Formula, Case, Method, Remark, "Al 2p3/2 core ionization energy (relative to the vacuum level of the surface with no adsorbate, calibrated using one experimental peak) [eV]"
amorphous Al2O3 with 7.2 OH per nm², "surface Al atom (bonded to 4 O, and to Br of the adsorbate; 1.4 Å below the adsorbate-free surface's top heavy atom) beside reacted SiBr4 (split into Br3HOSi (with OH from the slab, with no bond to the surface) and Br (on Al)), coverage 0.90 per nm²", HSE06 ΔSCF on r²SCAN+rVV10 geometries, "its lab check passed, but had no case like this; one small patch, and a learned potential made the glass; the surface is metastable, as it has a lower form; its calibration, in a metal, may not carry over; other products may be lower", 79.70